Simulation summary

We ran HSE06 hybrid DFT on a Si atom (bonded to 1 O at 1.64 Å, 1 F at 1.66 Å and 2 Si at 2.33 Å; bonded to the added F; 1.3 Å into the Si from the interface) at a regular Si-Si bond with added F (charge +1; 1.2 Å into the Si from the interface) in a stack of nitrogen-containing SiO2 on the (001) surface of silicon (remark: one small model of the interface) and found that its ground-state Si partial charge from intrinsic atomic orbitals is 1.06 e.